Simulation summary

According to DFT-r2SCAN, Cl_O in tetragonal scheelite BiVO₄ (3.12% Cl) has a net spin moment of the cell of 1 μB.
According to DFT-PBE, C_N (site 1 of 6) in InGa₃Al₂N₆ (space group Cm, No. 8) (1 in 12) (remark: doubtful: the moment doesn't fit the electron count, so bands are partly filled on this k-mesh) has a net spin moment of the cell of 0.624 μB and a largest spin moment on one atom of 0.148 μB.